First-principles data

LaCuOSe in P4/nmm, (100) surface, 4.0 Å film
functional: PBEsol
⟨dNN⟩: 2.327 Å
height difference between the highest and lowest nuclei in the film: 3.045 Å
shortest interatomic distance: 2.255 Å

YNiAl in P-62m, (10-10) surface, 18.1 Å film
functional: PBE
⟨dNN⟩: 2.661 Å
height difference between the highest and lowest nuclei in the film: 16.79 Å
shortest interatomic distance: 2.522 Å

Ni3Fe, film, in (111) orientation,, ≈8 Å thick, Ni → Co substitution at the outermost Ni sites
functional: PBE
⟨dNN⟩: 2.455 Å
z_max − z_min of the atomic positions: 6.071 Å
distance from a substituent to the closest unsubstituted atom of the slab: 2.440 Å

Fe3Co3NiPd2 in P31m, (10-10) face, t_film = 11.5 Å
functional: PBEsol
⟨dNN⟩: 2.419 Å
height difference between the highest and lowest nuclei in the film: 10.48 Å
shortest interatomic distance: 2.288 Å

SiO2, (001) film, about 8 Å thick, with Ge for the outermost Si
functional: PBE
⟨dNN⟩: 1.772 Å
z_max − z_min of the atomic positions: 7.165 Å
distance from a substituent to the closest unsubstituted atom of the slab: 1.796 Å

ordered Sc0.5In0.5N in R-3m, (11-20) face, t_film = 9.8 Å
functional: PBEsol
⟨dNN⟩: 2.152 Å
height difference between the highest and lowest nuclei in the film: 8.043 Å
shortest interatomic distance: 2.061 Å

BaSrTiO4 in I4mm, (100) face, t_film = 3.9 Å
functional: PBEsol
⟨dNN⟩: 2.065 Å
height difference between the highest and lowest nuclei in the film: 3.018 Å
shortest interatomic distance: 1.794 Å

LaAsO3 in P21/m, (001) face, t_film = 12.1 Å
functional: PBE
⟨dNN⟩: 1.948 Å
height difference between the highest and lowest nuclei in the film: 10.51 Å
shortest interatomic distance: 1.780 Å

ordered In0.5Ga0.5As0.5Sb0.5 in P3m1, (11-20) face, t_film = 8.6 Å
functional: PBEsol
⟨dNN⟩: 2.530 Å
height difference between the highest and lowest nuclei in the film: 7.018 Å
shortest interatomic distance: 2.404 Å

InAlAsSb in R3m, (11-20) surface, 3.9 Å film
functional: PBE
⟨dNN⟩: 2.553 Å
height difference between the highest and lowest nuclei in the film: 3.513 Å
shortest interatomic distance: 2.428 Å

scheelite-type AgReO4, (001) face, t_film = 8.5 Å
functional: r2SCAN
⟨dNN⟩: 1.874 Å
height difference between the highest and lowest nuclei in the film: 7.827 Å
shortest interatomic distance: 1.733 Å

IrO2 in Pa-3, (001) face, t_film = 9.7 Å
functional: PBEsol
⟨dNN⟩: 1.946 Å
height difference between the highest and lowest nuclei in the film: 8.766 Å
shortest interatomic distance: 1.870 Å